Computed values

| Crystal | Symmetry | Theory | Result |
|---|---|---|---|
| K3Cr(OH)6 | R-3c | r²SCAN+U | elastic constant (C11) 61.1 GPa; elastic constant (C12) 27.1 GPa; elastic constant (C13) 16.1 GPa; elastic constant (C33) 51.3 GPa; elastic constant (C44) 14.3 GPa; elastic constant (C14) -3.4 GPa |
| MgFeSn2 | Cmcm | r²SCAN | log moment slope with log volume 1.51; hydrostatic bulk modulus 62.0 GPa |
| Si2BAs | I-42d | r²SCAN | electron mass (in the ab plane) 0.21 m_e; electron mass (along c) 4.0 m_e |
| Ba3Fe2GaO9 | #164 | HSE06 | theoretical gap of one spin 2.57 eV |